SevenNet-l3i5 (machine-learned potential) gives Pd substituting for Ni (next to 4 Cu, 1 Sb and 3 Sn) in Ni6Cu3Sn2Sb (P-3m1) (1 in 24) a substitution energy E_sub of -0.30 eV.